First-principles data

Compound; System; Theory; Remark; Result
hydroxylated α-phase Al2O3(0001) at 15.3 bridging OH per nm²; reaction O-H* + Zr(MeCp)2Me(OMe) → O-Zr(MeCp)2(OMe)* + CH4 (first ligand exchange), cell area 1.37 nm²; rev-vdW-DF2//r2SCAN+rVV10; not checked against measurements; "adsorption energy before reaction (negative if bound) -0.89 eV; reaction energy (from the separated reactants to the separated products) -1.68 eV; reaction energy (from the separated reactants to the adsorbed products, before desorption) -1.91 eV; desorption energy of the gaseous product 0.24 eV"
Ge(111), with one H on each top Ge atom; etch step (*Ge)3Ge• + BCl3(g) → (*Ge)3GeCl + BCl2(g) (the dangling bond taking Cl from BCl3), 1.25 nm² cell; rev-vdW-DF2//r2SCAN+rVV10; "not checked against measurements; a state is metallic, and so sensitive to the k-mesh"; adsorption energy before reaction (negative if bound) -0.84 eV
α-cristobalite SiO2(101) surface with 4.9 NH2 groups per nm²; etch step (*O)3Si(NH2) + H2O(g) → (*O)2Si(NH2)(OH) + *OH (H2O breaking the Si-O back bond), cell area 1.63 nm²; RPBE//r2SCAN+rVV10; "not checked against measurements; the surface is metastable, as it has a lower form"; "adsorption energy before reaction (negative if bound) -0.11 eV; reaction energy (from the separated reactants to the product) 0.40 eV"
(2×1)-reconstructed Si(100) carrying one Cl on every dimer atom; "etch step Cl(g) → Cl (on its neighbour Si), with none of the surface's bonds parted (the first reaction of Cl• near the C-Si back bond of (*Si)2(*SiCl)CCl; C in place of the reacting Si atom), 1.18 nm² supercell"; HSE06-D3(BJ)//r2SCAN+rVV10; "not checked against measurements; without the halogen atom's spin-orbit coupling"; adsorption energy before reaction (negative if bound) -0.26 eV